First-principles data

Calculations on N6 Sr5 Ti2 (space group C2/c) with Boltzmann equation in the hybrid HSE06 yield a relative coherence contribution to the lattice thermal conductivity at room temperature (BTE, HSE06) of 24.55 %, a κL anisotropy (max/min) at room temperature from the HSE06 phonon BTE of 1.32, a lowest principal lattice thermal conductivity (LTC) at room temperature from an HSE06 phonon BTE calculation of 1.47 W/m·K, a mean frequency-normalised phonon linewidth at room temperature from HSE06 Boltzmann transport of 2.99 % and an average lattice thermal conductivity at room temperature (HSE06) of 1.7 W/m·K. With Boltzmann equation in r²SCAN+U, we obtain for CuIrO2 (space group R-3m) (temperature: 300) an average κ_lat (r2SCAN+U, 300 K) of 66.6 W/m·K, a minimum over directions of the lattice thermal conductivity κl at room temperature from Boltzmann transport using r2SCAN with a Hubbard U correction of 48.39 W/m·K, a κL,max/κL,min at room temperature from the r²SCAN+U phonon BTE of 1.56, a r2SCAN+U BTE mode-averaged phonon linewidth normalized by frequency at room temperature of 0.34 % and an off-diagonal share of the phonon thermal conductivity at room temperature in an r2SCAN+U BTE calculation of 0.09 %. With phonons alone in r²SCAN, at 300 K, we obtain for Al1 Ni4 Zn3 (space group I4/mmm) (spin-orbit: if heavy) a resistivity due to electron-phonon scattering at room temperature of 4.76 μΩ·cm and an electron MFP at room temperature (r²SCAN, incl. SOC correction if any) of 23.7 nm. With Boltzmann equation in the hybrid HSE06, with Hg's mass set to 112.4, we obtain for Ag4HgP12 (space group P21/c) (temperature: 300, mass of: Hg, mass: 112.4) a direction-averaged lattice thermal conductivity κ_lat at room temperature from the HSE06 phonon BTE with one element's atomic mass altered of 0.95 W/m·K, a phonon thermal conductivity κph in the best heat-conducting direction at room temperature from HSE06 Boltzmann transport, with the mass of one atomic species altered of 1.03 W/m·K, a lowest directional κL at room temperature from the HSE06 phonon Boltzmann transport equation with one element's mass modified of 0.80 W/m·K, a phonon thermal conductivity anisotropy (highest/lowest direction) at room temperature from the Boltzmann equation in HSE06, with mass substitution on one element of 1.29, a mean lattice thermal conductivity κl at room temperature from HSE06 Boltzmann transport, with all elements monoisotopic and one assigned a different mass of 0.95 W/m·K and a mean relative phonon linewidth at room temperature (BTE, HSE06, one element's mass changed) of 3.30 %. Calculations on infinite-layer CaCuO2 (transition: Néel) with HSE06 fit to orders, Monte Carlo yield an antiferromagnetic ordering temperature T_N by HSE06 total-energy mapping of 311 K. Measurements on Hg1 Se1 (tiemannite, F-43m) find a density of 8.3 g/cm³. Calculations on Hg1 Se1 (space group P-3m1) with r²SCAN+D4 yield a ρ of 8.03 g/cm^3, a decomposition energy (negative if stable) of 115 meV atom⁻¹ and a density of states at the Fermi level of 0.02 per eV per atom. With r²SCAN+rVV10, we obtain for Be3 Mg1 Te4 (space group Pm) a net magnetization of 0.00 μB/atom. With DFT-HSE06, we obtain for C1 S1 Y2 (space group P63/mmc) a net magnetization of 0.00 μB/atom. With DFT-r2SCAN, we obtain for ordered Mg0.5Zn0.5Br2(011) surface (space group P21/c) an E_surf of 0.07 J m-2. Calculations on Ag1 Zn3 (space group P63/mmc) with G₀W₀@r²SCAN yield a G0W0 quasiparticle lifetime of electrons 2 eV above the Fermi level of 23.7 fs, a G0W0 electron inelastic mean free path at 2 eV of 23.9 nm, a G0W0 electron inelastic mean free path at 5 eV of 4.9 nm, a hot-hole lifetime at 2 eV (G0W0) of 12.7 fs and a hot-hole inelastic mean free path λh at 2 eV from one-shot GW of 15.6 nm. With Boltzmann transport with scattering in proportion to the density of states (r²SCAN's bands fitted to HSE06's, with spin-orbit coupling), we obtain for Bi1 La2 O2 (space group Cmcm) (temperature: 300, bands: hse06) a S (undoped, T = 300 K, τ⁻¹ ∝ DOS) of 81 μV/K. With DFT-r2SCAN, we obtain for Cd1 In1 Li1 P2 (space group P-4m2) an electronic dielectric permittivity εel (r2SCAN meta-GGA) of 10.26. Calculations on As2 Ge6 P6 Se3 (space group P31m) with TASK yield a calculated direct–fundamental bandgap difference (TASK) of 0.63 eV. Calculations on Cd1 O4 Sc2 (space group Pnma) with r²SCAN with independent particles and HSE06's gap yield an Abbe's number of 31.3. With DFT-r2SCAN, we obtain for Ag2CdSnO4 (space group C2/m) (carriers: holes, per-atom: 0.1) a r2SCAN Tc for p-type doping of 0.1 holes per atom of 0.0 K, a Tc (anisotropic, r2SCAN, 0.1 holes/atom) of 0.0 K, an e-ph coupling parameter for 0.1 doped holes per atom using the r²SCAN functional of 0.27 and an Allen–Dynes log-average phonon frequency (0.1 holes/atom, r2SCAN) of 18.1 meV. With r²SCAN+U, we obtain for Ca1 Fe3 Na4 O16 P4 (space group P2/m) a min. optical phonon freq. of 70 cm^-1.